| Crystal | Functional | Remark | Result |
|---|---|---|---|
| decomposition of surface-bound CH3OH to surface-bound CH3 and OH on silicon-terminated CoSi2(111) | optB88-vdW//rev-vdW-DF2 | the same calculation in rev-vdW-DF2 missed its lab check | reaction barrier measured from the adsorbed reactant 1.05 eV; TS energy vs. gas-phase reactant 0.49 eV |
| dissociation of adsorbed NH2N into adsorbed NHN and H on Ru(10-15) | rev-vdW-DF2 | this method missed its lab check | reaction barrier measured from the adsorbed reactant 0.67 eV |